Simulation summary

| Compound | Case | Method | Remark | Result |
|---|---|---|---|---|
| sinoite (disilicon dinitride oxide) | substitutional Sc on the Si site (ScSi), in the q = -1 charge state | r2SCAN meta-GGA | such values missed their lab check | initial-state chemical shift of the oxygen 1s binding energy for one atom 1.9 Å from the centre of the defect, referenced to the perfect lattice -1.82 eV; initial-state ΔEB(N 1s), defective minus perfect crystal, for a single atom 2.0 Å from the defect centre (lower signed value of 2 site types there) -1.82 eV; mean N 1s BE shift vs. defect-free bulk in the initial-state approximation (2 atoms 2.0 Å from the defect centre, higher-valued of 2 groups at this distance) -1.69 eV; initial-state chemical shift of the nitrogen 1s binding energy for one atom 3.1 Å from the centre of the defect, referenced to the perfect lattice -0.52 eV; initial-state chemical shift of the nitrogen 1s binding energy for one atom 3.2 Å from the centre of the defect, referenced to the perfect lattice -0.59 eV; initial-state chemical shift of the oxygen 1s binding energy for one atom 3.4 Å from the centre of the defect, referenced to the perfect lattice -0.61 eV |
| dissociation of adsorbed Co(CO)3(NO) into adsorbed Co(CO)2(NO) and CO on Si-terminated CoSi2(111) with 8.1 preadsorbed H atoms per nm² | simulation cell of 1.12 nm² in the surface plane | optB88-vdW//rev-vdW-DF2 | the same calculation in rev-vdW-DF2 missed its lab check on clean surfaces' barriers; counts from the reactant's rearranged layer; the top may be too high, as its layer is in a higher form than the reactant's; the clean surface's value is doubtful | ΔEa,app (covered − clean), with gas-phase reference states 0.09 eV |
| amorphous In-Ga-Zn oxide (In:Ga:Zn = 1:4:1) | Ga atom (with a share of the trapped electrons; neighbours O at 1.88, 1.94 and 1.96 Å; nearest metal Ga at 2.59 Å; 1.41 Å from the defect) at an O vacancy (charge 0; the missing O was bonded to 3 Ga and 1 Zn; nearest metals Ga at 1.4 Å, Ga at 1.8 Å, Ga at 2.4 Å, Zn at 2.5 Å and Ga at 3.7 Å) | HSE06 ΔSCF on r2SCAN geometries | not checked against measurements; a learned potential made the glass | ΔBE(Ga 2p) relative to the Ga mean in the defect-free film -0.81 eV |
| gallium arsenide | Sn-vacancy pair (SnGa–VGa), charge -1, spin 1/2, about C1 symmetry, nucleus: As with 4 Ga at 2.45 to 2.48 Å, 4.09 Å from the atom with the most spin | HSE06 hybrid DFT | probably depends on the cell's size; sensitive to the k-mesh | ⁷⁵As nuclear quadrupole coupling constant 14.6 MHz; electric field gradient asymmetry parameter 0.40; atomic spin population (Voronoi partitioning) 0.045 electrons; s-orbital spin population in the atom's PAW sphere 0.001 electrons; p contribution to the site's PAW-sphere spin magnetisation 0.027 electrons |
| otherwise clean InSb(110) | reaction Cl* + H* → HCl(g) (recombinative desorption) at two top atoms that face each other across a trough (In-Cl and Sb-H), 1.80 nm² cell | transition-state theory on HSE06-D3(BJ)//r2SCAN+rVV10 | r2SCAN+rVV10 missed its lab check on barriers; the products lie above the transition state | common logarithm of the reaction rate constant over the barrier (s⁻¹) at T = 300 °C 8.9; common logarithm of the reaction rate constant over the barrier (s⁻¹) at T = 400 °C 9.5; common logarithm of the reaction rate constant over the barrier (s⁻¹) at T = 500 °C 9.9 |
| bare cubic TaN(100), distorted | I atom (bonded to Ta of the surface; one of 2 alike) of reacted SiI4 (split into I2Si (on Ta) and 2 × I (on Ta)), coverage 0.65 per nm² | PBEsol ΔSCF on r2SCAN+rVV10 geometries | not checked against measurements; the thin slab distorts; the surface is metastable, as it has a lower form; the slab is probably too thin, so it may be 0.4 eV off; other products may be lower | I 3d5/2 binding energy shift relative to I bonded to Si in gas-phase SiI4 (work function of the adsorbate-free surface added) -3.70 eV |
| α-cristobalite SiO2(101) with 4.9 single silanols per nm² | reaction O-H* + VCl4 → O-VCl3* + HCl (first ligand exchange), 1.63 nm² cell | HSE06-D3(BJ)//r2SCAN+rVV10 | r2SCAN+rVV10 missed its lab check on barriers | Ea from the adsorbed state 0.62 eV; transition-state energy relative to the separated reactants -0.10 eV; energy barrier of the reverse surface reaction, from adsorbed products 0.38 eV; overall kinetic barrier for reaction and desorption (largest cumulative climb between any state and a later one) 0.62 eV |
| CH3O on Ir(211) at an initial Cp coverage of 1.6 nm⁻² | simulation cell of 1.82 nm² in the surface plane | rev-vdW-DF2 | this method missed its lab check on clean surfaces; the clean surface's cell may differ in width | E_ads − E_ads(clean surface), positive if weaker 0.13 eV |